First-principles data

## Cl diffusion along the coincidence interface of Ir(111) with two sheets of graphene, 13:16 surface unit cell match, twist angle 13.9°, graphene strain -0.5% and -0.5%
r2SCAN+rVV10 results
remark: the same calculation in r2SCAN missed its lab check; an idealized interface
energy of the substitutional Cl above the most stable state of Cl there: 0.52 eV
energy of the pair of substitutional Cl and a vacancy on Ir sites above the most stable state of Cl there: 1.21 eV
energy of the Cl interstitial or interstitialcy above the most stable state of Cl there: 0.00 eV